Computed values

crystal; system; method; remark; result
a Ge dangling bond (backed by two Si and one Ge) near the interface of SiO2 on relaxed Si0.75Ge0.25(001); 0.9 Å into the Si0.75Ge0.25 from interface 1, total charge 0, reaction: Ge• + HF → Ge-F + H; HISS; "one path at one site in one model; the released atom ends up bonded, not free; not checked against measurements"; "relative energy of the initial state (zero: separated neutral dangling bond and HF gas molecule) -0.07 eV; energy at the top of the minimum-energy path relative to the unreacted neutral dangling bond and isolated HF 1.49 eV"
non-polar orthorhombic (Pbcn) HfO2 with Mg on 6.25% of the cation sites and W on 6.25% of the cation sites; stress-free, one quasi-random Hf28Mg2W2O64 cell; HSE06 on r2SCAN+rVV10 geometries; not checked against measurements; energy difference from the polar Pca2_1 phase, E − E(Pca2_1) -29.3 meV per formula unit